Co3ZnC (space group Pm-3m); r2SCAN (remark: not an altermagnet); current spin polarization along the optimal direction: 0.00 %; largest altermagnetic band splitting: 0.00 eV; avg. altermagnetic splitting ΔE_avg: 0.000 eV
Fe5Al8 (space group I-43m), (211) surface; r2SCAN; surface formation energy: 1.7 J/m2